As measured, Cu (Fm-3m) has a work function of 4.8 eV (photoelectric). We ran r2SCAN on Cu(310) (Fm-3m) (15.8 Å slab, relaxed in the 1×1 cell, cut between atomic planes 0.56 Å apart) and found that its WF is 4.33 eV.